Within LC-ωPBE-D3(BJ)/SMD//B3LYP-D4 with no outer waters, the aqueous conversion of [Zn(C3H3O4)(H2O)5]⁺ (octahedral, singlet, ligand bound by 1 carboxyl O, protonated at carboxyl O) to [Zn(C3H3O4)(H2O)3]⁺ (trigonal bipyramidal, singlet, ligand bound by 2 carboxyl O, protonated at carboxyl O) (balanced by liquid water; ligand, in any protonation state: malonate) (remark: not checked against measurements) is found to have a standard free energy change ΔG° at 25 °C of -3.3 kJ mol⁻¹. Within ωB97M-V/SMD//B3LYP-D4 with no outer waters, the aqueous conversion of [In(NH2OH)(OH)(H2O)4]²⁺ (octahedral, singlet, ligand bound by 1 O on N, protonated at amine N) to [In(NH2OH)(OH)(H2O)4]²⁺ (octahedral, singlet, ligand bound by 1 amine N, protonated at O on N) (ligand, in any protonation state: hydroxylamine) (remark: not checked against measurements) is found to have a standard free energy change ΔG° at 25 °C of 8.7 kJ mol⁻¹. the aqueous conversion of [Ru(C6H6O7)(H2O)4]⁺ (octahedral, doublet, ligand bound by 1 alcohol O and 1 carboxyl O, protonated at carboxyl O ×2) to [Ru(C6H6O7)(H2O)3]⁺ (octahedral, doublet, ligand bound by 1 alcohol OH and 2 carboxyl O, protonated at carboxyl O and coordinated alcohol O) (balanced by liquid water; ligand, in any protonation state: citrate) was studied in PBE0-D3(BJ)/SMD//B3LYP-D4 with no outer waters (remark: not checked against measurements), where its standard free energy change ΔG° at 25 °C equals -5.4 kJ mol⁻¹. Within ωB97M-V/SMD//B3LYP-D4 with no outer waters, the aqueous conversion of [Mg(C4H4O6)(H2O)5] (octahedral, singlet, ligand bound by 1 carboxyl O, protonated at alcohol O ×2) to [Mg(C4H4O6)(H2O)3] (octahedral, singlet, ligand bound by 1 alcohol OH and 2 carboxyl O, protonated at alcohol O and coordinated alcohol O) (balanced by liquid water; ligand, in any protonation state: L-tartrate) (remark: not checked against measurements) is found to have a standard free energy change ΔG° at 25 °C of -9.5 kJ mol⁻¹.